## pristine surface of amorphous InGaZnO₄, In atom (in C4H10In; bonded to 2 C, and to 2 O of the surface) of reacted InEt3 (split into C4H10In (on O) and C2H5 (on In)), coverage 0.86 per nm²
HSE06 ΔSCF on r²SCAN+rVV10 geometries results
remark: its lab check passed, but had no case like this; one small patch, and a learned potential made the glass; other products may be lower
EB(In 3d5/2) − EB(substrate In 3d5/2): -0.26 eV

## amorphous SiO2 with 4.1 OH per nm², bis(cyclopentadienyl)cobalt adsorbed, 1.45 nm² cell, gas at 10 Pa
transition-state theory on rev-vdW-DF2//r²SCAN+rVV10 results
remark: not checked against measurements; one patch of a glass that a learned potential made; the slab has a lower form
log10 of the equilibrium fractional coverage by the intact molecule at 250 °C, ignoring reactions: -6.2